Task: estimate the DFT-PBEsol result for neutral V_Cd in CdPbTe2 in R-3m (28-atom cell, from the pure elements).
Answer: ΔE_f 1.28 eV

Q: What does PBE+D2 give for neutral O_i in ordered Mg3Sb0.5As1.5 in Cm (30-atom cell, from the pure elements) (remark: doubtful: it includes the strain energy of another functional's geometry)?
A: The ΔE_f is -3.11 eV.

Task: estimate the DFT-r2SCAN result for neutral I_P in Ca3PI3 in Pm-3m (28-atom cell, from the pure elements) (remark: doubtful: it includes the strain energy of another functional's geometry).
Answer: ΔE_f 0.21 eV

Task: estimate the PET-OMat-S (machine-learned potential) result for a neutral C vacancy in Ti4CN3 in R-3m (32-atom cell, from the pure elements).
Answer: ΔE_f 1.03 eV

Task: estimate the DFT-PBEsol result for neutral V_Sr in SrSe2 in I4/mcm (24-atom cell, Se-rich).
Answer: ΔE_f 0.96 eV

Task: estimate the PET-OMat-S (machine-learned potential) result for a neutral Te-on-Ge antisite in a sheet of GeSb2Te4 (28-atom cell, from the pure elements).
Answer: ΔE_f 0.47 eV

Q: What does PET-OMat-S (machine-learned potential) give for neutral V_I (site 2 of 4) in La3Cs3Si2I4 in Cc (24-atom cell, from the pure elements)?
A: The ΔE_f is 3.49 eV.

Q: What does SevenNet-0 (machine-learned potential) give for a neutral Sb vacancy (site 1 of 2) in hexagonal GeSb4Te7 in P-3m1 (36-atom cell, from the pure elements) (remark: doubtful: it includes the strain energy of another functional's geometry)?
A: The ΔE_f is 0.87 eV.

Q: What does DFT-r2SCAN give for a neutral Zn-on-Mg antisite in Mg2ZnO3 in P-3m1 (24-atom cell, from the pure elements)?
A: The ΔE_f is 2.86 eV.

Q: What does DFT (LDA) give for neutral V_La in Cu3Au-type InLa3 (32-atom cell, In-rich) (remark: doubtful: it includes the strain energy of another functional's geometry)?
A: The ΔE_f is 1.36 eV.

Task: estimate the DFT (LDA) result for neutral V_S in 2H-moly disulfide in P6_3/mmc (under +2.4% of biaxial strain in the (0001) plane, 24-atom cell, Mo-rich) (remark: doubtful: it includes the strain energy of another functional's geometry).
Answer: ΔE_f 2.03 eV

Q: What does PET-OMAD-S (machine-learned potential) give for neutral Se_S (site 2 of 3) in MoTaS3Se in P3m1 (24-atom cell, from the pure elements) (remark: doubtful: it includes the strain energy of another functional's geometry)?
A: The ΔE_f is 0.53 eV.

Task: estimate the PET-OMAD-S (machine-learned potential) result for neutral V_In in AuCu3-type In3Y (32-atom cell, In-rich).
Answer: ΔE_f 1.00 eV

Task: estimate the DFT-PBEsol result for neutral H_i in Pd12Th3Hf in P-3m1 (32-atom cell, from the pure elements).
Answer: ΔE_f 0.48 eV

Task: estimate the PET-OMat-S (machine-learned potential) result for neutral N_i in Zr5HfN6 in C2/m (24-atom cell, from the pure elements).
Answer: ΔE_f 2.96 eV

Task: estimate the MACE-MPA-0 (machine-learned potential) result for a neutral Ta-on-Mo antisite in TaMoS4 in P-6m2 (24-atom cell, from the pure elements) (remark: doubtful: it includes the strain energy of another functional's geometry).
Answer: ΔE_f -0.56 eV

Task: estimate the DFT-r2SCAN result for neutral Cu_i in Sn2CdMgO6 in R3 (40-atom cell, from the pure elements).
Answer: ΔE_f 3.63 eV

Q: What does SevenNet-l3i5+D3(BJ) (machine-learned potential) give for neutral V_S (next to 3 Zr) in SnZrS4 in P-3m1 (24-atom cell, from the pure elements)?
A: The ΔE_f is 3.27 eV.

Task: estimate the PET-OMat-S+D3(BJ) (machine-learned potential) result for neutral V_Se (site 3 of 3) in ordered MoSe1.5Te0.5 in Pmm2 (24-atom cell, from the pure elements).
Answer: ΔE_f 3.40 eV

Q: What does LAK give for neutral In_Al (site 1 of 2) in GaInAl2O6 in R3 (40-atom cell, from the pure elements) (remark: doubtful: it includes the strain energy of another functional's geometry)?
A: The ΔE_f is 4.90 eV.

Task: estimate the PBE+D3(BJ) result for a neutral S-on-Sb antisite (next to 2 S and 4 Te) in Sb4S3Te3 in P1 (40-atom cell, from the pure elements).
Answer: ΔE_f 1.09 eV

Task: estimate the SevenNet-l3i5 (machine-learned potential) result for neutral Fe_Ni (next to 4 Ni, 4 Pd and 4 Pt) in Ni4Pd2PtFe in P4mm (32-atom cell, from the pure elements).
Answer: ΔE_f -0.43 eV

Task: estimate the DFT-PBEsol result for neutral V_Cu (next to 8 Al and 6 Cu) in Al6Cu5Ir in Pmmm (24-atom cell, from the pure elements).
Answer: ΔE_f 0.37 eV

Q: What does PET-OMat-S+D3(BJ) (machine-learned potential) give for neutral V_Se (site 2 of 3) in GaIn3Se3S in P3m1 (32-atom cell, from the pure elements)?
A: The ΔE_f is 3.06 eV.